Computed values

KN3 (R-3m), +4.5% shear strain between [1-100] and [11-20] / PBEsol / lowest optical phonon at the zone centre (negative if imaginary): 125.0 cm⁻¹ / mean electronic relative permittivity: 2.228 / long-wavelength refractive index (mean over directions): 1.493 [observed: unstrained KN3 (I4/mcm): electronic permittivity = 2.3]
La2Ru2GeSi (P4mm), at 6 GPa / HSE06 / density of states within about 0.2 eV of the Fermi level: 0.634 states/eV per atom
HfZnN2 (I-42d), +1.6% biaxial strain in the (001) plane / r²SCAN / computed band gap: 2.58 eV
Cu2ScLuO2Se2 (P4mm) / TASK (remark: doubtful) / hole mass (harmonic mean over directions): 0.763 m_e